Computed values

crystal; case; theory; remark; result
monoclinic hafnium dioxide; substitutional La impurity at the Hf site complexed with Cu in an interstitial position (La_Hf–Cu_i), charge +1, spin 1/2, about C1 symmetry, nucleus: O with 1 Cu at 1.91 Å and 3 Hf at 2.13 to 2.20 Å, 1.91 Å from the atom with the most spin; PBEsol on HSE06 geometries; -; "¹⁷O isotropic hyperfine coupling constant -27.4 MHz; anisotropic ¹⁷O hyperfine coupling constant b (A∥ = a + 2b) -19.7 MHz; nuclear quadrupole coupling constant of ¹⁷O -3.61 MHz; spin density integrated over the atom's Voronoi cell 0.117 electrons"
zinc blende indium monophosphide; O in an interstitial position (O_i), charge 0, C1 but nearly Cs symmetry, local vibrational mode: the 5th highest of 5 found about its light atoms, in a phonon gap; DFT (r2SCAN); "its lab check passed, but had no case like this; the defect has a further local mode, which wasn't calculated"; "mode frequency (harmonic) 196 cm-1; harmonic wavenumber after ¹⁶O → ¹⁸O isotopic substitution of the defect's oxygen 191 cm-1"
initially bare α-quartz SiO2(0001), closed by siloxane bridges, after replacing 0.7 O per nm² by S; reaction O(surface) + 1/2 S2(g) → S(surface) + 1/2 O2(g), A = 1.44 nm² per surface cell; r²SCAN+rVV10; not checked against measurements; mean reaction energy between zero coverage and this coverage 3.33 eV
amorphous In-Ga-Zn oxide (In:Ga:Zn = 3:2:1); O atom (bonded to 2 In and 2 Ga at 1.87 to 2.46 Å), defect-free, quenched sample 3; DFT (r2SCAN); "such values missed their lab check; a learned potential made the glass; the sign means little, as η is near 1"; "C_Q (e²qQ/h) of ¹⁷O 3.40 MHz; asymmetry parameter η of the electric field gradient tensor 0.96"